r2SCAN with HSE06 band edges predicts that an interstitial Co atom in diamond cubic Si in Fd-3m, no. 227 (under the most favorable growth conditions for the defect) has an E_f(q = +1, EF = E_VBM) of 1.91 eV, an E_f(q = 0, EF = E_VBM) of 2.70 eV and an E_f(q = -1, EF = E_VBM) of 3.87 eV.